Calculations on monoclinic indium monoselenide (C2/m) with HSE06+D3(BJ) yield a computed E$_{gap}$ of 1.7 eV. Experimentally, InSe (phase not stated) has a band gap of 1.27 eV (single crystal, n-type, long-wavelength photoresponse cut-off, photocurrent spectrum cut-off).
Calculations on ordered GaAs$_{0.8}$Sb$_{0.2}$ (I$\bar{4}$) with r2SCAN yield an average volume per atom of 24 Å³ per atom.
With r2SCAN, we obtain for In2HfCl2Br4 (C2/m) (remark: without LO-TO splitting) a highest optical phonon frequency at Γ of 299 cm⁻¹.
Calculations on CdMgSSe (Pmn21) with r2SCAN yield a mean electronic dielectric constant ε$_∞$ of 4.780 and a long-wavelength index of refraction (isotropic average) of 2.186.
With LDA, we obtain for Zn2SnSe4 (I-42m) a compression modulus of 41 GPa.
With HSE06, we obtain for wurtzite manganese(II) telluride (remark: not the ground state) a maximum site-projected spin moment of 4.716 μB. In experiments on MnTe (NiAs type, P63/mmc), the ordered moment is 5 μB (for Mn).
Calculations on ordered La$_2$Se$_{0.75}$S$_{2.25}$ (Pm) with PBEsol yield a direction-averaged hole mass m$_h$ (harmonic mean) of 0.539 m0, a shear modulus (VRH average) of 36.19 GPa, a polycrystalline Young's modulus (Hill) of 93.46 GPa, a maximum phonon frequency at Γ (simulation cell) of 292.7 cm⁻¹, an enthalpy of mixing ΔH$_{mix}$ from the Pnma end members La$_2$S$_3$ and La$_2$Se$_3$ of 3.399 meV/atom and a Voigt-Reuss-Hill Poisson ratio ν$_{VRH}$ of 0.291.
Calculations on intermetallic GaAuBi$_2$ (R3m) with r2SCAN yield a formation energy of 0.1 eV per atom.